Na2LiBe2F7 [P-421m] / DFT (r2SCAN) / density 2.49 g/cm^3 / E_hull (compound itself excluded from the hull) 4 meV atom⁻¹ / cohesive energy 4.77 eV/atom
Zn(SeCN)₂ (zinc selenocyanate) [No. 82] / DFT (r2SCAN) / density 2.99 g/cm^3 / E_hull (compound itself excluded from the hull) 357 meV atom⁻¹ / cohesive energy 4.36 eV/atom